compound  system  functional  remark  result
8-formula-unit CaTiO3 perovskite supercell with 2 Na substituted for Ca and 2 Nb for Ti  one SQS realization, zero-stress geometry, s.g. P1  r2SCAN+rVV10  not checked against measurements  share of O in the valence band edge 0.95; share of Ti in the conduction band edge 0.71; share of Nb in the conduction band edge 0.23; share of O in the conduction band edge 0.05
anatase-type TiO2 with 3 B on the Ti sublattice and 1 B in interstitial positions per 16 formula units  minimum-energy configuration among those examined, symmetry P1, at zero applied stress  r2SCAN+rVV10  not checked against measurements  share of O in the valence band edge 0.96; share of Ti in the conduction band edge 0.93; share of O in the conduction band edge 0.07
B/Ta co-substituted rutile TiO2 (1 B and 1 Ta per 16 f.u., each replacing one Ti)  minimum-energy configuration among those examined, symmetry P1, at zero applied stress  r2SCAN+rVV10  not checked against measurements; the rutile cell can't hold a distortion that may lower it  share of O in the valence band edge 0.97; share of Ti in the conduction band edge 0.95; share of O in the conduction band edge 0.05
rs-CaO (16-f.u. supercell, 1 Ca replaced with Be)  unstressed R3m structure  r2SCAN+rVV10  not checked against measurements  share of O in the valence band edge 0.97; share of Ca in the conduction band edge 0.94; share of O in the conduction band edge 0.05
8-formula-unit SrTiO3 perovskite supercell with 4 Na substituted for Sr and 4 Nb for Ti  one SQS realization, zero-stress geometry, s.g. P1  r2SCAN+rVV10  not checked against measurements  share of O in the valence band edge 0.98; share of Nb in the conduction band edge 0.63; share of Ti in the conduction band edge 0.28; share of O in the conduction band edge 0.08
perovskite CaTiO3 with 3 Nd for Ca and 3 Al for Ti in 8 formula units  one quasi-random cell, stress-free, space group P1  r2SCAN+rVV10  not checked against measurements; 4f levels left out  share of O in the valence band edge 0.95; share of Ti in the conduction band edge 0.94